formula; symmetry; system; functional; result
monoclinic SiSSe; C2/m, monoclinic; As atom occupying a S lattice site, 6.25% As doping; HSE06+D3; "lattice constant a 11.74 Å; lattice constant b 5.704 Å; lattice constant c 5.690 Å; mean distance from the doped site to its 2 nearest neighbours 2.345 Å; change in volume per atom 0.144 %"
monoclinic V2CaO6; C2/m, monoclinic; Te atom occupying a vanadium lattice site, 16.7% Te doping; PBEsol; "lattice constant a 10.25 Å; lattice constant b 3.684 Å; lattice constant c 7.226 Å; mean distance from the doped site to its 5 nearest neighbours 1.982 Å; change in volume per atom 1.631 %"